tetragonal CaMg₃₀ZnO₃₂ [No. 123]
functional: r²SCAN
abs(CQ) for Zn: 2.78 MHz
highest nuclear quadrupole resonance frequency of zinc: 0.835 MHz

orthorhombic NiPdCu₂ [No. 59]
functional: r²SCAN
abs(CQ) for Pd: 44.4 MHz
highest nuclear quadrupole resonance frequency of palladium: 12.8 MHz
principal EFG component Vzz at the Cu site: 0.58 ×10²¹ V/m²
ηQ(Cu): 0.14
abs(CQ) for Cu: 3.07 MHz
highest nuclear quadrupole resonance frequency of copper: 1.54 MHz

Be2MnF6 [C2/c]
functional: r²SCAN+U
abs(CQ) for Mn: 16.0 MHz
highest nuclear quadrupole resonance frequency of manganese: 4.37 MHz

orthorhombic Na₄Au₂BiAs [No. 38]
functional: r²SCAN
abs(CQ) for As: 75.6 MHz
highest nuclear quadrupole resonance frequency of arsenic: 37.9 MHz

trigonal MgMnSbO₆ [No. 163]
functional: r²SCAN+U
abs(CQ) for Mn: 9.54 MHz
highest nuclear quadrupole resonance frequency of manganese: 2.86 MHz
principal EFG component Vzz at the Sb site: 6.45 ×10²¹ V/m²
ηQ(Sb): 0.00
abs(CQ) for Sb: 84.7 MHz
highest nuclear quadrupole resonance frequency of antimony: 25.4 MHz

RbV2O6H [C2/c]
functional: r²SCAN
abs(CQ) for V: 4.86 MHz
highest nuclear quadrupole resonance frequency of vanadium: 1.02 MHz
principal EFG component Vzz at the H site: 0.78 ×10²¹ V/m²
ηQ(H): 0.04
abs(CQ) for H: 0.054 MHz
highest nuclear quadrupole resonance frequency of hydrogen: 0.041 MHz

tetragonal LaTc₂Si₂B [No. 123]
functional: r²SCAN
abs(CQ) for B: 1.45 MHz
highest nuclear quadrupole resonance frequency of boron: 0.727 MHz

cubic CaIrAs [No. 198]
functional: r²SCAN
abs(CQ) for As: 54.0 MHz
highest nuclear quadrupole resonance frequency of arsenic: 27.0 MHz

trigonal Y₃Bi₂S [No. 164]
functional: r²SCAN+rVV10
abs(CQ) for S: 4.78 MHz
highest nuclear quadrupole resonance frequency of sulfur: 2.39 MHz

Pd2Cu2Au [C2/m]
functional: r²SCAN
abs(CQ) for Cu: 4.19 MHz
highest nuclear quadrupole resonance frequency of copper: 2.19 MHz

trigonal LaMgPt₂Zn₂ [No. 164]
functional: r²SCAN
abs(CQ) for Mg: 3.65 MHz
highest nuclear quadrupole resonance frequency of magnesium: 1.10 MHz
principal EFG component Vzz at the Zn site: 6.81 ×10²¹ V/m²
ηQ(Zn): 0.00
abs(CQ) for Zn: 20.1 MHz
highest nuclear quadrupole resonance frequency of zinc: 6.03 MHz

C14H28N4O18S2V2 [P-1]
functional: r²SCAN+rVV10
abs(CQ) for S: 5.20 MHz
highest nuclear quadrupole resonance frequency of sulfur: 2.66 MHz

monoclinic BaInTaO₅ [No. 15]
functional: r²SCAN
abs(CQ) for In: 73.1 MHz
highest nuclear quadrupole resonance frequency of indium: 11.9 MHz
principal EFG component Vzz at the Ta site: 6.00 ×10²¹ V/m²
ηQ(Ta): 0.36
abs(CQ) for Ta: 460 MHz
highest nuclear quadrupole resonance frequency of tantalum: 97.3 MHz

monoclinic PdAsO₄·H₂O [No. 15]
functional: r²SCAN
abs(CQ) for As: 23.9 MHz
highest nuclear quadrupole resonance frequency of arsenic: 12.1 MHz

tetragonal CaGaSi [No. 109]
functional: r²SCAN
abs(CQ) for Ga: 6.99 MHz
highest nuclear quadrupole resonance frequency of gallium: 4.02 MHz
principal EFG component Vzz at the Si site: -2.41 ×10²¹ V/m²
ηQ(Si): 0.33

tetragonal TiNbMoGa [No. 99]
functional: r²SCAN
abs(CQ) for Nb: 10.9 MHz
highest nuclear quadrupole resonance frequency of niobium: 1.82 MHz
principal EFG component Vzz at the Mo site: 5.64 ×10²¹ V/m²
ηQ(Mo): 0.00
abs(CQ) for Mo: 3.00 MHz
highest nuclear quadrupole resonance frequency of molybdenum: 0.899 MHz

triclinic Li₃Cr₂TiO₆ [No. 2]
functional: r²SCAN+U
abs(CQ) for Ti: 33.9 MHz
highest nuclear quadrupole resonance frequency of titanium: 7.18 MHz

orthorhombic Cs₂FeTiS₄ [No. 70]
functional: r²SCAN+rVV10
abs(CQ) for S: 4.01 MHz
highest nuclear quadrupole resonance frequency of sulfur: 2.17 MHz

trigonal BaZn₂F₆ [No. 162]
functional: r²SCAN
abs(CQ) for Zn: 0.758 MHz
highest nuclear quadrupole resonance frequency of zinc: 0.227 MHz
principal EFG component Vzz at the F site: -4.81 ×10²¹ V/m²
ηQ(F): 0.53

BaNb2V2O11 [R-3m]
functional: r²SCAN
abs(CQ) for Nb: 10.6 MHz
highest nuclear quadrupole resonance frequency of niobium: 1.77 MHz
principal EFG component Vzz at the V site: 0.35 ×10²¹ V/m²
ηQ(V): 0.00
abs(CQ) for V: 0.443 MHz
highest nuclear quadrupole resonance frequency of vanadium: 0.095 MHz

Bi2NiMnO6 [R3]
functional: r²SCAN+U
abs(CQ) for Mn: 3.16 MHz
highest nuclear quadrupole resonance frequency of manganese: 0.947 MHz

tetragonal LiMgInF₆ [No. 102]
functional: r²SCAN
abs(CQ) for Mg: 2.93 MHz
highest nuclear quadrupole resonance frequency of magnesium: 0.853 MHz
principal EFG component Vzz at the In site: 4.86 ×10²¹ V/m²
ηQ(In): 0.75
abs(CQ) for In: 90.7 MHz
highest nuclear quadrupole resonance frequency of indium: 14.4 MHz

tetragonal HfPd₉Zn₂ [No. 123]
functional: r²SCAN
abs(CQ) for Zn: 0.587 MHz
highest nuclear quadrupole resonance frequency of zinc: 0.176 MHz

trigonal Sr₂CaSe₃ [No. 164]
functional: r²SCAN+rVV10
abs(CQ) for Ca: 0.373 MHz
highest nuclear quadrupole resonance frequency of calcium: 0.080 MHz

BaSr2MoN4 [Pmn21]
functional: r²SCAN
abs(CQ) for Sr: 29.9 MHz
highest nuclear quadrupole resonance frequency of strontium: 4.96 MHz
principal EFG component Vzz at the Mo site: 6.61 ×10²¹ V/m²
ηQ(Mo): 0.33
abs(CQ) for Mo: 3.52 MHz
highest nuclear quadrupole resonance frequency of molybdenum: 1.03 MHz

(C6H8N2)(C6I2F4) [P-1]
functional: r²SCAN+rVV10
abs(CQ) for I: 2159 MHz
highest nuclear quadrupole resonance frequency of iodine: 647 MHz

Ta4ZnAlC2 [P-6m2]
functional: r²SCAN
abs(CQ) for Al: 14.3 MHz
highest nuclear quadrupole resonance frequency of aluminum: 4.30 MHz
principal EFG component Vzz at the C site: 0.23 ×10²¹ V/m²
ηQ(C): 0.00

rhombohedral Sc₆VO₁₂ [No. 148]
functional: r²SCAN
abs(CQ) for V: 2.81 MHz
highest nuclear quadrupole resonance frequency of vanadium: 0.602 MHz

rhombohedral Cs₆SrCl₈ [No. 148]
functional: r²SCAN+rVV10
abs(CQ) for Sr: 4.64 MHz
highest nuclear quadrupole resonance frequency of strontium: 0.774 MHz

monoclinic C₁₂H₈MnN₄S₂ [No. 15]
functional: r²SCAN+rVV10
abs(CQ) for S: 34.4 MHz
highest nuclear quadrupole resonance frequency of sulfur: 17.3 MHz

tetragonal Sr₂Zn₃AlGe₄ [No. 115]
functional: r²SCAN
abs(CQ) for Al: 4.39 MHz
highest nuclear quadrupole resonance frequency of aluminum: 1.32 MHz

åkermanite-type Sr₂CuSi₂O₇
functional: r²SCAN
abs(CQ) for Cu: 103 MHz
highest nuclear quadrupole resonance frequency of copper: 51.7 MHz
principal EFG component Vzz at the Si site: 3.56 ×10²¹ V/m²
ηQ(Si): 0.69